Relaxed structures from a DFT study of these cases:
- an O vacancy with added S near the interface of amorphous SiO2 on amorphous InGaZnO4
- an O vacancy near the interface of amorphous SiO2 on amorphous InGaZnO4

They can include metastable forms and reference structures, such as a clean host or a free molecule. Learned potentials proposed many of the starting structures, and made any amorphous part.

A periodic cell (Ga20In20O149SSi35Zn20, charge +1, net moment 1 μB), relaxed in r2SCAN:
245
Lattice="11 0 0 0 11 0 0 0 26.3236" pbc="T T T"
O 7.038 4.446 -0.003
Si 9.343 10.023 0.13
O 7.671 9.99 0.185
O 4.676 10.22 0.161
O 6.757 1.821 0.314
O 4.721 3.752 0.425
O 9.868 0.485 0.641
Zn 8.812 2.149 0.565
Zn 0.526 5.57 0.595
O 1.642 7.268 0.584
Ga 6.238 0.12 0.727
S 1.84 2.683 0.711
O 1.932 10.234 0.725
O 9.637 5.928 0.939
In 5.511 5.684 0.963
O 6.772 7.361 1.148
O 10.04 8.932 1.116
In 0.772 0.709 1.689
In 8.744 7.443 1.949
Ga 0.982 8.543 1.929
O 9.089 3.149 2.18
Zn 2.897 3.972 2.327
O 1.004 4.785 2.42
O 6.095 10.816 2.502
O 4.332 5.408 2.698
Zn 4.607 9.461 2.755
O 2.681 8.484 2.869
Ga 10.664 3.593 2.985
O 10.877 7.423 3.11
O 0.613 10.158 3.149
O 6.064 2.853 3.177
O 0.422 1.962 3.381
O 3.553 10.977 3.394
Zn 7.883 2.427 3.469
Zn 3.671 7.02 3.74
O 8.17 8.53 3.67
O 3.388 2.861 3.778
Ga 5.516 4.473 3.857
Zn 7.401 10.278 3.875
In 5.014 1.267 4.032
O 7.008 5.599 3.952
Zn 0.714 5.917 4.09
Ga 2.224 9.985 4.12
O 8.574 0.806 4.279
O 5.143 8.241 4.258
O 10.297 4.466 4.624
In 10.636 0.649 4.816
In 9.941 8.225 4.82
Zn 6.828 7.395 4.852
O 2.439 6.154 4.952
Ga 2.592 2.232 5.264
O 6.173 10.921 5.305
O 1.744 0.612 5.463
In 8.339 4.921 5.459
O 4.832 4.675 5.556
O 7.239 3.128 5.674
O 2.633 9.069 5.678
O 10.63 9.832 5.832
O 8.604 6.959 5.896
Zn 5.015 9.34 5.963
O 4.294 1.895 6.056
O 0.204 6.987 6.091
Ga 3.175 5.006 6.304
In 7.843 1.199 6.389
O 10.03 1.876 6.422
O 1.869 3.572 6.394
Zn 10.849 3.65 6.463
Ga 1.917 7.559 6.481
Ga 5.616 3.481 6.8
O 6.206 7.947 6.936
In 2.034 10.488 7.278
O 9.399 4.769 7.364
O 3.035 6.428 7.448
Ga 9.994 6.623 7.509
O 8.218 10.475 7.458
O 4.261 10.149 7.618
Ga 4.542 0.963 7.744
Zn 10.074 9.804 7.703
O 6.167 1.82 7.761
O 6.568 4.881 7.769
O 4.002 3.921 7.949
Ga 7.521 8.824 7.866
O 1.551 8.614 8.167
O 2.777 1.255 8.345
Zn 5.628 6.618 8.332
O 9.207 8.107 8.337
Zn 10.329 1.631 8.415
Ga 2.375 3.056 8.444
O 0.358 0.009 8.483
O 8.485 2.206 8.651
Ga 7.963 4.018 8.663
O 0.53 3.238 8.767
O 0.344 6.132 8.782
In 2.263 6.955 9.385
O 4.337 7.649 9.487
Ga 6.846 1.468 9.582
O 6.847 9.153 9.576
Ga 10.768 4.658 9.704
O 5.074 0.695 9.82
Zn 4.826 4.141 9.815
In 4.769 9.609 9.783
O 8.931 4.888 10.007
Zn 0.922 9.63 9.965
O 6.589 3.305 10.077
O 3.106 3.072 10.267
O 6.291 6.186 10.415
O 3.5 5.583 10.566
O 2.821 10.094 10.743
O 10.246 10.302 10.748
In 3.057 1.119 10.827
In 8.39 9.446 10.889
O 7.717 0.768 11.114
O 1.375 8.008 11.087
Ga 7.922 5.932 11.196
O 0.594 4.996 11.318
Ga 4.767 6.785 11.28
O 9.861 2.617 11.421
Zn 2.447 4.301 11.578
O 8.981 7.361 11.646
Ga 10.464 0.889 11.675
In 7.857 2.863 11.848
O 1.212 1.446 11.886
O 4.756 8.537 12.041
In 0.164 6.893 12.347
O 5.731 2.633 12.52
O 7.575 4.802 12.617
Zn 10.871 3.791 12.689
In 2.686 8.972 12.707
O 7.524 9.42 12.794
O 3.59 1.091 12.942
O 4.529 5.826 13.069
O 9.898 0.056 13.305
Zn 7.863 0.297 13.298
O 2.16 6.988 13.449
Si 5.048 1.479 13.493
O 2.382 4.296 13.471
O 10.245 5.473 13.597
Zn 8.511 7.907 13.59
Ga 5.744 9.178 13.552
O 5.908 0.137 13.657
O 10.418 8.409 13.656
O 1.332 10.249 13.817
In 1.717 1.48 13.944
O 8.22 2.13 13.928
In 5.924 4.42 13.855
Si 3.07 5.709 13.908
Si 10.76 9.914 14.112
O 10.892 2.588 14.19
O 6.632 7.765 14.47
O 4.047 9.247 14.509
O 5.088 2.607 14.679
Si 9.442 2.522 14.944
Si 9.784 5.437 15.144
O 8.68 6.641 15.37
O 9.106 4.017 15.487
O 3.475 5.707 15.48
O 6.384 5.292 15.58
Si 7.038 6.729 15.668
O 10.281 10.045 15.658
O 2.385 1.848 15.784
O 0.077 5.679 16.063
Si 4.046 9.631 16.107
O 9.602 1.53 16.201
O 5.332 10.589 16.3
O 2.725 10.395 16.627
O 7.848 10.68 16.581
Si 9.433 10.991 16.66
O 4.391 3.699 16.965
Si 3.625 5.114 16.985
O 4.286 8.355 17.046
Si 2.515 0.953 17.101
O 6.734 7.353 17.121
Si 6.467 0.161 17.284
O 6.286 1.773 17.351
O 2.124 4.956 17.589
Si 0.606 5.514 17.57
Si 4.951 2.526 17.912
Si 5.309 7.445 17.902
O 1.216 1.074 18.046
O 3.78 1.412 18.021
O 4.518 6.041 17.982
O 0.561 7.006 18.207
O 9.963 10.757 18.159
O 10.625 4.527 18.398
O 6.377 10.569 18.788
Si 10.954 0.748 18.978
O 10.077 2.075 19.274
O 5.72 8.072 19.343
O 5.347 3.14 19.355
O 2.575 8.088 19.577
Si 10.375 3.596 19.696
Si 1.103 7.409 19.662
Si 5.816 9.594 19.94
O 0.442 0.071 20.353
O 3.161 4.175 20.385
O 0.114 8.456 20.4
O 4.286 9.94 20.356
O 1.233 6.066 20.539
O 0.702 3.533 20.613
Si 4.729 3.904 20.619
O 9.14 4.188 20.586
O 5.398 5.368 20.846
Si 3.294 8.776 20.864
Si 1.773 4.64 21.042
O 6.665 9.721 21.302
Si 0.601 9.752 21.259
O 4.042 7.606 21.715
O 2.133 9.492 21.732
O 4.933 3.006 21.951
Si 5.071 6.405 22.045
Si 8.798 3.989 22.152
O 7.519 3.033 22.341
O 6.494 7.029 22.453
O 1.931 4.787 22.639
O 10.76 9.925 22.604
O 6.026 0.829 22.814
Si 6.7 10.356 22.813
Si 6.115 2.43 22.89
O 10.114 3.41 22.874
O 8.532 5.41 22.947
O 8.933 8.067 22.892
O 8.278 10.625 23.11
Si 7.886 6.889 23.219
O 4.438 5.522 23.275
Si 9.429 9.543 23.387
Si 3.015 4.941 23.813
O 6.065 9.405 23.941
O 0.778 2.192 24.398
O 5.903 2.911 24.42
Si 10.59 3.311 24.417
O 3.122 3.428 24.437
O 7.644 6.874 24.832
O 2.493 6.073 24.858
O 2.943 0.688 25.019
Si 2.272 2.183 25.036
O 9.778 9.588 24.964
O 10.946 4.769 25.096
O 2.874 8.873 25.105
O 9.211 2.977 25.233
In 8.806 5.182 25.564
In 6.244 8.361 25.676
Si 2.844 7.373 25.773
Si 3.099 10.294 25.906
Si 6.031 3.184 26.004
O 4.412 7.175 26.235

A periodic cell (Ga20In20O149SSi35Zn20), relaxed in r2SCAN:
245
Lattice="11 0 0 0 11 0 0 0 26.3236" pbc="T T T"
Si 9.365 10.053 0.118
O 7.676 9.941 0.214
O 6.815 1.865 0.375
O 9.832 0.514 0.468
O 4.739 3.745 0.463
Zn 8.976 2.161 0.571
Zn 0.513 5.671 0.609
O 1.595 7.41 0.559
Ga 6.329 0.149 0.726
S 1.707 2.814 0.676
O 2.219 10.439 0.808
In 5.482 5.729 0.907
O 9.618 5.989 0.924
O 6.742 7.387 1.136
O 10.056 8.989 1.163
In 8.716 7.502 1.924
Ga 0.91 8.648 1.95
O 9.149 3.15 2.217
Zn 2.956 4.02 2.234
In 1.895 0.946 2.253
O 1.024 4.846 2.424
O 6.036 10.781 2.485
O 4.351 5.394 2.688
Zn 4.601 9.386 2.743
O 2.669 8.439 2.884
Ga 10.724 3.602 3.001
O 10.88 7.474 3.134
O 0.738 10.252 3.143
O 6.043 2.828 3.166
O 3.499 10.919 3.386
Zn 7.892 2.447 3.46
O 3.219 2.55 3.514
O 0.581 2.067 3.57
O 8.146 8.526 3.673
Ga 5.588 4.484 3.816
Zn 3.661 6.975 3.764
Zn 7.388 10.273 3.859
In 5.034 1.22 4.039
O 7.036 5.612 3.951
Zn 0.713 5.948 4.095
Ga 2.226 9.829 4.213
O 8.569 0.791 4.254
O 5.13 8.206 4.259
O 10.299 4.499 4.618
In 10.643 0.594 4.727
In 9.903 8.197 4.843
Zn 6.824 7.394 4.875
O 2.44 6.118 4.974
Ga 2.52 2.186 5.193
O 6.152 10.87 5.282
O 1.769 0.508 5.454
O 4.778 4.562 5.468
In 8.349 4.919 5.477
O 7.264 3.111 5.605
O 2.687 8.973 5.74
O 10.639 9.807 5.806
O 8.58 6.953 5.906
O 4.242 1.872 5.96
Zn 5.02 9.297 5.99
O 0.199 6.971 6.097
O 1.865 3.537 6.324
Ga 3.172 4.955 6.315
In 7.91 1.21 6.384
O 10.09 1.821 6.376
Zn 10.852 3.616 6.407
Ga 1.909 7.498 6.54
Ga 5.627 3.469 6.759
O 6.204 7.921 6.953
In 2.01 10.453 7.303
O 9.437 4.758 7.352
O 8.194 10.445 7.429
O 3.03 6.361 7.479
Ga 10.01 6.605 7.525
O 6.135 1.791 7.647
O 4.251 10.126 7.608
Ga 4.497 0.948 7.689
O 6.604 4.89 7.658
Zn 10.056 9.796 7.677
O 4.012 3.879 7.92
Ga 7.522 8.795 7.894
O 1.557 8.583 8.186
O 2.739 1.239 8.256
O 9.223 8.096 8.316
Zn 10.34 1.622 8.407
Zn 5.654 6.585 8.37
O 8.477 2.2 8.498
Ga 2.381 3.018 8.45
O 0.323 10.968 8.508
Ga 7.954 4.012 8.642
O 0.54 3.227 8.756
O 0.371 6.13 8.781
Ga 6.807 1.458 9.449
In 2.286 6.944 9.423
O 4.353 7.618 9.504
O 6.851 9.095 9.602
O 5.024 0.701 9.727
Ga 10.77 4.658 9.67
In 4.768 9.596 9.771
O 6.608 3.295 9.947
Zn 4.823 4.089 9.858
O 8.941 4.881 9.969
Zn 0.919 9.639 10.016
O 3.109 3.035 10.253
O 6.29 6.106 10.426
O 3.489 5.548 10.596
O 2.836 10.103 10.753
O 7.665 0.688 10.886
In 8.357 9.618 10.922
O 10.305 10.318 10.887
In 3.13 1.116 10.963
O 1.382 7.994 11.094
Ga 7.925 5.848 11.237
O 0.543 4.97 11.325
Ga 4.787 6.727 11.322
O 9.767 2.507 11.422
Zn 2.365 4.264 11.546
O 8.959 7.311 11.667
Ga 10.57 0.889 11.846
In 7.74 2.662 11.831
O 1.268 1.593 11.968
O 4.774 8.504 12.036
O 5.711 2.514 12.363
In 0.137 6.908 12.351
Zn 10.578 3.829 12.602
O 7.599 4.647 12.6
In 2.702 8.935 12.73
O 7.585 9.479 12.854
O 3.603 1.103 13.046
O 4.578 5.726 13.078
O 9.927 0.061 13.436
O 2.193 6.871 13.392
Si 5.102 1.532 13.537
O 2.463 4.174 13.474
Ga 5.766 9.196 13.526
O 10.212 5.497 13.614
Zn 8.517 7.895 13.562
O 5.932 0.135 13.662
Zn 7.91 0.213 13.75
O 10.413 8.392 13.706
O 1.374 10.165 13.76
In 5.949 4.216 13.907
Si 3.126 5.633 13.897
In 1.908 2.028 13.988
O 8.222 2.114 14.022
O 10.866 2.695 14.139
Si 10.842 9.888 14.156
O 6.636 7.734 14.391
O 4.087 9.215 14.502
O 5.077 2.527 14.787
Si 9.478 2.559 14.977
Si 9.769 5.463 15.168
O 8.662 6.653 15.401
O 9.113 4.039 15.546
O 3.451 5.667 15.482
O 6.373 5.284 15.55
Si 7.008 6.722 15.618
O 10.393 10.03 15.725
O 2.097 2.015 15.969
O 0.078 5.723 16.063
Si 4.067 9.688 16.07
O 9.742 1.559 16.215
O 5.396 10.585 16.274
O 7.913 10.778 16.439
O 2.755 10.515 16.492
Si 9.518 0.02 16.653
Si 3.614 5.135 17.009
O 6.673 7.411 17.038
Si 2.478 0.998 17.129
O 4.393 3.745 17.059
O 4.233 8.449 17.078
Si 6.53 0.192 17.226
O 6.324 1.791 17.371
O 2.109 4.995 17.614
Si 0.602 5.574 17.573
Si 4.971 2.527 17.918
Si 5.281 7.508 17.866
O 3.801 1.413 17.989
O 4.483 6.115 17.972
O 1.286 0.912 18.219
O 0.58 7.076 18.194
O 9.916 10.794 18.193
O 10.598 4.617 18.413
O 6.514 10.546 18.712
Si 10.925 0.748 19.042
O 10.112 2.133 19.237
O 5.753 8.097 19.31
O 5.365 3.084 19.397
O 2.612 8.205 19.517
Si 1.171 7.471 19.631
Si 10.358 3.653 19.687
Si 5.905 9.623 19.883
O 4.381 10.012 20.3
O 3.149 4.07 20.411
O 0.179 8.471 20.426
O 0.256 0.103 20.48
O 1.381 6.114 20.468
O 0.667 3.62 20.625
Si 4.728 3.868 20.639
O 9.104 4.199 20.58
O 5.328 5.37 20.818
Si 3.349 8.88 20.8
Si 1.797 4.671 21.028
O 6.761 9.761 21.238
Si 0.622 9.771 21.304
O 4.059 7.681 21.652
O 2.201 9.63 21.658
O 4.959 3.02 22
Si 5.054 6.451 21.989
Si 8.796 4.01 22.155
O 7.541 3.034 22.376
O 6.504 7.032 22.355
O 1.93 4.871 22.623
O 10.869 9.809 22.713
O 6.098 0.823 22.81
O 8.934 8.046 22.838
Si 6.794 10.36 22.765
Si 6.143 2.424 22.923
O 10.131 3.471 22.866
O 8.508 5.422 22.95
O 8.377 10.618 23.072
Si 7.857 6.906 23.185
O 4.426 5.622 23.258
Si 9.469 9.482 23.404
Si 2.997 5.065 23.807
O 6.163 9.364 23.849
O 0.82 2.297 24.351
Si 10.616 3.401 24.408
O 5.914 2.875 24.461
O 3.124 3.575 24.475
O 2.472 6.227 24.818
O 7.592 6.894 24.794
O 3.029 0.837 25.001
Si 2.291 2.296 25.034
O 9.723 9.424 24.989
O 10.973 4.863 25.081
O 2.873 9.009 25.097
O 9.238 3.08 25.236
In 8.798 5.235 25.545
In 6.252 8.429 25.658
Si 2.812 7.508 25.766
Si 3.217 10.426 25.866
Si 6.064 3.188 26.04
O 7.022 4.499 26.305
O 4.37 7.269 26.256
O 4.826 10.295 26.31

A periodic cell (Ga20In20O149SSi35Zn20, charge +1, net moment 1 μB), relaxed in r2SCAN:
245
Lattice="11 0 0 0 11 0 0 0 26.3236" pbc="T T T"
O 6.987 4.504 0.024
Si 9.364 10.068 0.099
O 4.751 10.288 0.105
O 7.67 9.961 0.194
O 6.776 1.873 0.393
O 9.831 0.524 0.477
O 4.7 3.755 0.523
Zn 8.978 2.167 0.566
Zn 0.507 5.673 0.628
O 1.604 7.391 0.581
Ga 6.314 0.146 0.736
S 1.636 2.773 0.688
O 2.108 10.353 0.814
In 5.521 5.769 0.952
O 9.611 5.98 0.97
O 10.065 9.002 1.139
O 6.777 7.424 1.159
Ga 0.932 8.704 1.914
In 8.756 7.533 1.96
Zn 3.12 3.946 2.054
In 1.869 0.921 2.242
O 9.238 3.102 2.236
O 1.065 4.847 2.412
O 6.063 10.811 2.511
O 4.386 5.411 2.703
Zn 4.598 9.41 2.712
O 2.644 8.46 2.905
Ga 10.79 3.616 3.029
O 10.876 7.522 3.14
O 6.106 2.871 3.203
O 0.721 10.3 3.171
Zn 7.934 2.419 3.424
O 3.286 2.565 3.439
O 3.486 10.929 3.356
O 0.685 2.122 3.71
Zn 3.659 6.989 3.742
O 8.164 8.553 3.723
Ga 5.617 4.518 3.845
Zn 7.373 10.29 3.927
In 5.028 1.25 3.985
O 7.075 5.64 3.966
Zn 0.746 5.986 4.03
O 5.137 8.224 4.22
Ga 2.22 9.85 4.234
O 8.578 0.805 4.293
O 10.325 4.533 4.629
In 10.652 0.6 4.783
Zn 6.826 7.414 4.873
In 9.923 8.212 4.883
O 2.433 6.166 4.979
Ga 2.446 2.237 5.064
O 6.091 10.922 5.31
O 1.826 0.523 5.471
O 4.808 4.649 5.492
In 8.387 4.942 5.47
O 7.251 3.16 5.712
O 2.739 8.986 5.757
O 10.792 9.785 5.824
O 4.235 1.965 5.885
O 8.591 6.981 5.979
Zn 4.973 9.283 5.961
O 0.192 6.977 6.148
O 1.871 3.55 6.293
Ga 3.165 4.976 6.296
In 7.877 1.244 6.423
O 10.065 1.86 6.396
Zn 10.864 3.65 6.428
Ga 1.911 7.513 6.53
Ga 5.62 3.509 6.777
O 6.187 7.926 6.915
O 8.295 10.361 7.157
In 2.031 10.465 7.31
O 9.399 4.757 7.382
Ga 4.5 0.966 7.462
O 3.012 6.367 7.486
Ga 9.997 6.617 7.573
O 4.292 10.158 7.622
Zn 10.113 9.787 7.677
O 6.091 1.798 7.755
O 6.548 4.889 7.779
Ga 7.534 8.822 7.789
O 3.991 3.893 7.894
O 1.555 8.598 8.198
O 2.832 1.236 8.287
Zn 10.327 1.634 8.393
Ga 2.383 3.01 8.411
Zn 5.649 6.627 8.358
O 9.202 8.123 8.404
O 0.354 0.013 8.489
O 8.437 2.153 8.575
Ga 7.954 3.994 8.647
O 0.543 3.234 8.708
O 0.336 6.128 8.837
In 2.287 6.936 9.418
O 4.355 7.667 9.486
O 6.89 9.311 9.468
Ga 6.768 1.455 9.62
Ga 10.792 4.615 9.72
Zn 4.813 4.098 9.768
In 4.789 9.637 9.772
O 5.091 0.679 10.023
O 8.944 4.824 10.009
Zn 0.951 9.62 9.992
O 6.588 3.319 10.05
O 3.091 3.055 10.229
O 6.378 6.306 10.403
O 3.584 5.558 10.553
O 2.816 10.089 10.743
O 10.265 10.272 10.742
In 8.462 9.296 10.792
In 3.114 1.112 10.861
O 7.774 0.836 11.104
O 1.412 7.982 11.103
Ga 7.969 5.91 11.188
O 0.649 4.969 11.315
Ga 4.819 6.789 11.281
O 9.93 2.614 11.373
Zn 2.507 4.288 11.574
O 9.059 7.316 11.624
Ga 10.494 0.871 11.655
In 7.914 2.877 11.823
O 1.248 1.417 11.897
O 4.772 8.534 12.035
In 0.214 6.863 12.368
O 5.753 2.629 12.519
O 7.591 4.797 12.603
Zn 10.936 3.759 12.684
In 2.715 8.97 12.712
O 7.539 9.377 12.676
O 3.625 1.075 12.98
O 4.574 5.832 13.073
Zn 7.896 0.276 13.15
O 9.923 0.042 13.284
Si 5.097 1.461 13.498
O 2.439 4.293 13.462
O 2.197 6.981 13.459
Ga 5.78 9.182 13.524
O 5.968 0.119 13.63
O 10.277 5.442 13.588
Zn 8.537 7.923 13.57
O 10.439 8.395 13.646
O 1.348 10.229 13.832
O 8.256 2.113 13.879
In 5.956 4.4 13.858
Si 3.114 5.706 13.911
In 1.739 1.444 13.96
Si 10.77 9.901 14.107
O 10.92 2.57 14.184
O 6.692 7.816 14.483
O 4.079 9.255 14.498
O 5.158 2.58 14.693
Si 9.457 2.502 14.915
Si 9.802 5.414 15.134
O 8.707 6.627 15.353
O 9.111 3.997 15.461
O 3.499 5.703 15.486
O 6.392 5.322 15.56
O 10.265 10.026 15.644
Si 7.071 6.745 15.665
O 2.389 1.852 15.799
O 0.09 5.65 16.06
Si 4.074 9.65 16.094
O 9.612 1.518 16.178
O 5.332 10.647 16.276
O 2.74 10.393 16.619
O 7.845 10.689 16.587
Si 9.431 10.984 16.648
O 4.403 3.71 16.996
Si 3.64 5.126 16.999
O 4.345 8.384 17.036
Si 2.526 0.948 17.108
O 6.773 7.348 17.128
Si 6.467 0.186 17.281
O 6.297 1.797 17.38
O 2.136 4.975 17.601
Si 0.61 5.512 17.574
Si 4.952 2.531 17.942
Si 5.344 7.458 17.903
O 3.787 1.409 18.03
O 4.532 6.066 17.983
O 1.228 1.055 18.056
O 9.969 10.754 18.145
O 0.545 7.009 18.198
O 10.628 4.53 18.407
O 6.359 10.575 18.774
Si 10.952 0.744 18.974
O 10.083 2.077 19.257
O 5.322 3.122 19.403
O 5.741 8.081 19.35
O 2.553 8.116 19.553
Si 10.354 3.597 19.699
Si 1.089 7.421 19.65
Si 5.816 9.609 19.94
O 0.413 0.074 20.36
O 3.129 4.152 20.424
O 0.097 8.459 20.396
O 4.282 9.941 20.351
O 1.238 6.08 20.528
O 0.663 3.556 20.644
O 9.09 4.159 20.568
Si 4.698 3.891 20.662
Si 3.273 8.789 20.848
O 5.362 5.36 20.867
Si 1.746 4.655 21.063
Si 0.58 9.754 21.261
O 6.668 9.776 21.294
O 3.999 7.605 21.696
O 2.119 9.506 21.72
O 4.9 3.016 22.01
Si 5.034 6.418 22.047
Si 8.755 4.009 22.143
O 7.485 3.055 22.39
O 6.449 7.058 22.44
O 10.747 9.915 22.613
O 1.899 4.831 22.661
O 8.89 8.077 22.839
Si 6.701 10.38 22.817
O 6.02 0.848 22.864
O 10.084 3.47 22.869
O 8.487 5.442 22.898
Si 6.087 2.449 22.95
O 8.277 10.636 23.135
Si 7.847 6.909 23.192
O 4.407 5.557 23.296
Si 9.411 9.524 23.387
Si 2.975 5.008 23.839
O 6.051 9.402 23.91
O 0.753 2.272 24.357
Si 10.568 3.398 24.408
O 5.861 2.919 24.489
O 3.079 3.514 24.51
O 7.616 6.888 24.811
O 2.472 6.166 24.867
O 2.957 0.784 25.043
Si 2.22 2.243 25.043
O 9.737 9.463 24.964
O 10.941 4.847 25.1
O 2.871 8.964 25.109
O 9.181 3.092 25.236
In 8.783 5.239 25.591
In 6.263 8.419 25.669
Si 2.818 7.466 25.785
Si 3.162 10.373 25.901
Si 6.021 3.197 26.072
O 4.384 7.253 26.273

A periodic cell (Ga20In20O149SSi35Zn20, charge +2), relaxed in r2SCAN:
245
Lattice="11 0 0 0 11 0 0 0 26.3236" pbc="T T T"
O 6.468 4.496 0.009
Zn 0.168 6.044 0.142
O 7.638 9.997 0.12
Si 9.328 10.043 0.118
O 6.903 1.858 0.27
O 4.467 2.765 0.43
O 1.389 7.557 0.436
O 9.845 0.495 0.464
Zn 8.909 2.095 0.528
Ga 6.327 0.199 0.72
O 9.338 6.023 0.842
O 2.223 10.666 0.827
In 5.386 6.039 0.894
S 1.949 3.347 1.008
O 6.59 7.668 1.173
O 9.915 8.976 1.242
O 0.512 4.112 1.318
In 8.565 7.486 2.013
Ga 0.703 8.537 2.023
O 8.843 3.102 2.197
Zn 4.035 3.362 2.201
In 1.885 0.931 2.349
O 6.209 10.881 2.507
O 4.554 5.264 2.598
Ga 10.481 3.457 2.846
O 2.35 8.12 2.923
Zn 5.092 9.318 2.978
O 10.674 7.289 3.129
O 5.862 2.826 3.216
O 0.73 10.157 3.195
O 3.618 10.611 3.31
O 0.383 1.963 3.356
Zn 7.749 2.358 3.545
O 3.18 2.245 3.559
Zn 3.587 6.807 3.637
O 8.087 8.517 3.778
Ga 5.778 4.567 3.899
O 7.224 5.659 3.924
Zn 7.482 10.3 4.015
In 4.999 1.043 4.101
Ga 2.298 9.59 4.085
O 5.088 7.909 4.241
Zn 0.638 5.953 4.252
O 8.578 0.809 4.422
O 10.376 4.447 4.433
O 2.448 5.71 4.677
In 10.713 0.57 4.77
In 9.896 8.229 4.868
Zn 6.844 7.353 5.025
O 5.969 10.564 5.207
O 1.82 0.53 5.431
Ga 2.643 2.155 5.351
O 7.323 3.129 5.534
O 4.883 4.626 5.493
In 8.488 4.89 5.457
O 2.741 8.941 5.73
O 10.702 9.785 5.859
O 4.384 1.898 5.996
O 8.67 6.916 5.955
O 0.27 6.966 6.049
Zn 4.885 9.127 6.062
Ga 3.207 4.997 6.234
O 10.242 1.842 6.412
O 1.954 3.536 6.37
In 8.114 1.355 6.53
Zn 10.987 3.619 6.502
Ga 1.857 7.625 6.671
Ga 5.663 3.486 6.8
O 6.249 7.895 6.969
O 9.566 4.746 7.301
In 2.042 10.516 7.299
O 3.007 6.4 7.372
O 8.229 10.457 7.352
Ga 10.022 6.625 7.515
O 6.715 4.88 7.641
O 6.236 1.785 7.659
Zn 10.082 9.84 7.737
O 4.238 10.116 7.657
Ga 4.584 0.922 7.753
O 4.097 3.951 7.942
Ga 7.54 8.845 7.91
O 2.802 1.31 8.176
O 1.582 8.649 8.224
O 9.249 8.127 8.302
Zn 5.749 6.566 8.429
O 0.378 0.004 8.533
Zn 10.46 1.678 8.535
O 8.586 2.236 8.523
Ga 2.483 3.077 8.482
Ga 7.994 4.018 8.697
O 0.42 6.185 8.745
O 0.628 3.296 8.774
In 2.33 6.959 9.441
Ga 6.822 1.461 9.497
O 4.381 7.612 9.475
O 6.878 9.136 9.611
O 5.045 0.714 9.722
Ga 10.822 4.727 9.67
In 4.785 9.589 9.835
Zn 4.883 4.107 9.928
O 8.988 4.979 9.925
O 6.665 3.299 9.958
Zn 0.942 9.685 10.077
O 3.174 3.044 10.276
O 6.296 6.088 10.428
O 3.499 5.56 10.601
O 2.86 10.135 10.775
O 7.691 0.691 10.895
O 10.31 10.37 10.881
In 3.141 1.142 11.026
In 8.375 9.621 10.993
O 1.404 8.017 11.09
O 0.57 5.016 11.325
Ga 7.949 5.868 11.252
O 9.771 2.541 11.401
Ga 4.798 6.728 11.35
Zn 2.378 4.268 11.56
O 8.948 7.356 11.671
Ga 10.572 0.927 11.878
In 7.752 2.633 11.901
O 1.272 1.644 11.975
O 4.797 8.523 12.013
O 5.694 2.527 12.344
In 0.162 6.947 12.376
Zn 10.576 3.87 12.589
O 7.609 4.652 12.589
In 2.711 8.961 12.76
O 7.604 9.5 12.919
O 3.593 1.13 13.09
O 4.583 5.74 13.076
O 9.915 0.087 13.445
O 2.205 6.895 13.386
Si 5.106 1.555 13.544
O 2.465 4.196 13.482
Ga 5.771 9.214 13.537
O 5.933 0.157 13.64
O 10.197 5.535 13.598
Zn 8.524 7.902 13.601
O 10.423 8.424 13.709
O 1.369 10.209 13.746
Zn 7.902 0.201 13.919
In 5.963 4.24 13.923
Si 3.129 5.653 13.905
In 1.896 2.063 14.023
O 8.214 2.13 14.039
O 10.852 2.729 14.118
Si 10.843 9.922 14.165
O 6.594 7.728 14.382
O 4.075 9.242 14.48
O 5.106 2.551 14.789
Si 9.477 2.6 14.98
Si 9.758 5.501 15.158
O 8.645 6.691 15.382
O 9.1 4.078 15.531
O 3.448 5.695 15.483
O 6.378 5.292 15.569
Si 6.987 6.741 15.623
O 10.391 10.066 15.732
O 2.041 2.036 16.003
O 0.065 5.76 16.047
Si 4.045 9.716 16.055
O 9.754 1.603 16.213
O 5.379 10.613 16.233
O 7.898 10.846 16.348
O 2.733 10.539 16.475
Si 9.508 0.066 16.643
Si 3.584 5.154 17.012
O 6.654 7.434 17.039
O 4.218 8.468 17.046
Si 2.44 1.006 17.149
O 4.354 3.759 17.05
Si 6.513 0.225 17.182
O 6.295 1.816 17.358
O 2.074 5.02 17.602
Si 0.576 5.624 17.564
Si 4.939 2.544 17.912
Si 5.253 7.528 17.854
O 3.775 1.422 17.99
O 4.453 6.137 17.969
O 1.255 0.888 18.247
O 0.576 7.136 18.156
O 9.847 10.853 18.195
O 10.551 4.699 18.42
O 6.529 10.543 18.647
Si 10.872 0.79 19.051
O 10.099 2.201 19.221
O 5.708 8.125 19.297
O 5.332 3.11 19.388
O 2.586 8.335 19.46
Si 1.174 7.546 19.585
Si 10.297 3.725 19.682
Si 5.903 9.655 19.838
O 4.397 10.095 20.281
O 3.061 4.027 20.351
O 1.449 6.19 20.41
O 0.16 8.505 20.403
O 0.142 0.147 20.505
Si 4.641 3.885 20.605
O 9.027 4.24 20.583
O 0.568 3.734 20.667
O 5.185 5.405 20.796
Si 3.316 8.995 20.754
Si 1.766 4.731 20.983
O 6.801 9.787 21.169
Si 0.565 9.808 21.29
O 4.001 7.778 21.605
O 2.159 9.735 21.615
Si 4.99 6.545 21.919
O 4.864 3.049 21.98
Si 8.695 3.997 22.141
O 6.478 7.081 22.209
O 7.461 2.992 22.314
O 1.93 4.934 22.582
O 6.038 0.807 22.733
O 10.808 9.771 22.705
Si 6.75 10.354 22.698
Si 6.055 2.403 22.846
O 10.008 3.427 22.895
O 8.884 7.978 22.94
O 8.317 5.364 23
Si 7.729 6.89 23.166
O 8.307 10.554 23.152
O 4.397 5.798 23.264
Si 9.434 9.434 23.437
O 6.013 9.354 23.717
Si 2.939 5.301 23.762
O 5.829 2.841 24.395
Si 10.457 3.614 24.429
O 3.081 3.908 24.621
O 0.736 2.65 24.708
O 2.326 6.523 24.657
O 10.652 5.173 24.844
O 7.299 6.882 24.764
O 9.745 9.376 25.025
O 2.901 1.141 25.104
O 2.778 9.266 25.11
Si 2.267 2.639 25.217
O 9.118 3.245 25.326
In 8.383 5.216 25.548
In 6.132 8.598 25.568
Si 2.66 7.738 25.689
Si 3.184 10.681 25.873
Si 5.86 2.981 25.989
O 4.201 7.433 26.228
O 4.812 10.483 26.219
